First-principles data

rhombohedral PtAg₃ (R3̄m)
functional: r2SCAN meta-GGA
theoretical VBM–CBM gap: 0.0 eV

tetragonal BaMnSb₂ (I4/mmm)
functional: r2SCAN+rVV10
theoretical VBM–CBM gap: 0.0 eV

TlNbOBr4 (P4)
functional: HSE06 hybrid DFT
theoretical VBM–CBM gap: 2.4 eV

monoclinic ordered Hf₀.₅Ti₀.₅F₄ (C2/c)
functional: HSE06 hybrid DFT
theoretical VBM–CBM gap: 6.3 eV

Na2NiP2 (Cmcm)
functional: HSE06 hybrid DFT
theoretical VBM–CBM gap: 1.0 eV

orthorhombic Rb₂Te (rubidium telluride) (Fddd)
functional: r2SCAN+rVV10
theoretical VBM–CBM gap: 1.6 eV
lab value: Rb2Te (phase not stated): band gap = 3.3 eV

tetragonal Cs₂NaCuH₆ (I4/mmm)
functional: HSE06 hybrid DFT
theoretical VBM–CBM gap: 2.7 eV

Ta5Sb4 (I4/m)
functional: DFT (PBE)
theoretical VBM–CBM gap: 0.0 eV

tetragonal MgFe₂P₂ (I4/mmm)
functional: DFT (PBE)
theoretical VBM–CBM gap: 0.0 eV

cubic Cs₂RbCeCl₆ (Fm3̄m)
functional: HSE06 hybrid DFT
theoretical VBM–CBM gap: 4.5 eV

NaLiTe (Pnma)
functional: HSEsol
theoretical VBM–CBM gap: 3.2 eV

tetragonal KAgSe (P4/nmm)
functional: HSE06 hybrid DFT
theoretical VBM–CBM gap: 1.4 eV

tetragonal PrPt₂Si₂ (P4/nmm)
functional: DFT (PBE)
remark: 4f levels left out
theoretical VBM–CBM gap: 0.0 eV

Cs2SrPbI6 (P4/mmm)
functional: HSEsol
theoretical VBM–CBM gap: 2.8 eV

orthorhombic Hf₂TiO₆ (Pca2₁)
functional: HSE06 hybrid DFT
theoretical VBM–CBM gap: 4.4 eV

tetragonal RhPdIn₂ (P4/mmm)
functional: r2SCAN meta-GGA
theoretical VBM–CBM gap: 0.0 eV